DFT results

DFT-r2SCAN predicts that the (110) surface of LaN2 [Fm-3m, No. 225] (8.1 Å film) (remark: doubtful) has a shortest interatomic distance of 1.185 Å.
DFT-r2SCAN gives Al3CoTi4 [Cm, No. 8] a shortest interatomic distance of 2.543 Å.
DFT-r2SCAN predicts that AgMoZr6 [C2/m, No. 12] has a shortest interatomic distance of 2.911 Å.
DFT-r2SCAN gives In3Cu [P2_1/m, No. 11] a shortest interatomic distance of 2.737 Å.